Ti<sub>4</sub>IrPd (P4/mmm, tetragonal)
functional: DFT (r2SCAN)
n(Ti 3d) per atom summed over filled states: 2.9
E<sub>F</sub>-referenced center of mass of the occupied Ti 3d partial DOS: -1.70 eV
n(Ir 5d) per atom summed over filled states: 8.0
E<sub>F</sub>-referenced center of mass of the occupied Ir 5d partial DOS: -3.75 eV
n(Pd 4d) per atom summed over filled states: 9.2
E<sub>F</sub>-referenced center of mass of the occupied Pd 4d partial DOS: -4.12 eV

NdNi₂B₂C (I4/mmm, tetragonal)
functional: DFT (r2SCAN)
reflectivity (450 nm): 54 %
reflectivity (550 nm): 49 %
reflectivity (633 nm): 47 %
reflectivity (650 nm): 47 %

Ca<sub>2</sub>HfZrO<sub>6</sub> (P2<sub>1</sub>/c, monoclinic)
functional: DFT (r2SCAN)
elastic modulus c<sub>44</sub>: 99.3 GPa
elastic modulus c<sub>55</sub>: 87.7 GPa
elastic modulus c<sub>66</sub>: 103 GPa
elastic modulus c<sub>15</sub>: -0.2 GPa
elastic modulus c<sub>25</sub>: 0.7 GPa
elastic modulus c<sub>35</sub>: -0.6 GPa

Ba<sub>3</sub>Pt<sub>8</sub>Sn (R3m, rhombohedral)
functional: DFT (r2SCAN)
electronic DOS at the Fermi energy: 0.50 per eV per atom

Mg<sub>2</sub>RhAg (Fm-3m, cubic)
functional: DFT (r2SCAN)
abs. cross section per particle volume (small sphere in water, 400–700 nm): 25 μm²/μm³
abs. cross section per particle volume (small sphere in water, 700–1350 nm): 4.9 μm²/μm³

Rb<sub>2</sub>ZrS<sub>3</sub> (Cmcm, orthorhombic)
functional: r2SCAN+rVV10
E<sub>f</sub>: -1.74 eV/atom

Sc3ZrAl8 (P3m1)
functional: DFT (r2SCAN)
reflectivity (450 nm): 54 %
reflectivity (550 nm): 56 %
reflectivity (633 nm): 58 %
reflectivity (650 nm): 58 %

Y<sub>2</sub>MgVO<sub>6</sub> (P2<sub>1</sub>/c, monoclinic)
functional: hybrid DFT (HSE06)
calculated smallest direct band-gap energy E<sub>g</sub>,dir: 2.99 eV

C23H34O3 (P1)
functional: r2SCAN+rVV10
hole mass m<sub>h</sub> at 8° off the b-axis: 32 m_e

Ca<sub>2</sub>MnTiO<sub>6</sub> (I4/m, tetragonal)
functional: r2SCAN+U
average QTAIM charge of Ca: 1.62 e
average QTAIM charge of Mn: 2.04 e
average QTAIM charge of Ti: 2.37 e
average QTAIM charge of O: -1.27 e

AuSbS<sub>2</sub> (P-1, triclinic)
functional: r2SCAN+rVV10 shifted to the HSE06 gap
index of refraction at 43° to the a-axis for a wavelength of 589 nm: 2.97
refractive index at 589 nm in a direction 40° from the b axis: 3.29
principal refractive index at 589 nm (axis inclined 33° to c): 3.86

RhPt<sub>7</sub> (Fm-3m, cubic)
functional: DFT (r2SCAN)
elastic modulus c<sub>11</sub>: 330 GPa
elastic modulus c<sub>12</sub>: 219 GPa
elastic modulus c<sub>44</sub>: 97.6 GPa

Y<sub>2</sub>Ag<sub>3</sub>SbSe<sub>6</sub> (C2/m, monoclinic)
functional: DFT (r2SCAN)
E<sub>f</sub>: -1.00 eV/atom

Rb5HCl4 (Immm)
functional: r2SCAN+rVV10 shifted to the HSE06 gap
photon energy at which the direct absorption coefficient reaches 1 μm⁻¹: 4.92 eV
calculated onset–gap separation (E<sub>onset</sub> − E<sub>gap</sub>): 0.48 eV
photon energy at which the direct absorption coefficient reaches 10 μm⁻¹: 5.11 eV
linear absorption coefficient (direct transitions, 589 nm): 0.00 per μm
ideal solar cell efficiency for a 0.5 μm thick absorber with direct absorption only: 0.0 %

AgAl7 (P-1)
functional: DFT (r2SCAN)
n(Ag 4d) per atom summed over filled states: 9.7
E<sub>F</sub>-referenced center of mass of the occupied Ag 4d partial DOS: -6.11 eV
n(Al 3p) per atom summed over filled states: 2.1
E<sub>F</sub>-referenced center of mass of the occupied Al 3p partial DOS: -4.50 eV

BaNi<sub>2</sub>Bi<sub>2</sub> (C2/m, monoclinic)
functional: DFT (r2SCAN)
shear modulus μ: 24.0 GPa
modulus of elasticity: 63.0 GPa
ν: 0.31
ρ<sub>calc</sub>: 9.05 g/cm^3
bulk modulus B: 53.5 GPa
universal elastic anisotropy (A<sub>U</sub>): 0.84